## ZrGeTe4 (Cmc21), wavelength: 2000, thickness: 2000, diameter: 20, bias: 3, gap: HSE06, bands: semilocal
AMSET (on r²SCAN's bands) results
μ<sub>e</sub> in the photodiode: 163.6 cm2/V·s
photodiode hole mobility μ<sub>h</sub>: 154.6 cm2/V·s

## Pd3CuGa4 (R3)
r2SCAN results
ΔE<sub>f</sub>: -0.52 eV atom⁻¹